{"compound": "Al2Ga2P3Sb", "space_group": "Pm, No. 6", "method": "LDA", "formation energy [eV per atom]": -0.36}
{"compound": "AuPd2V", "space_group": "R3m, No. 160", "method": "MACE-MPA-0 (machine-learned potential)", "formation energy [eV per atom]": -0.14}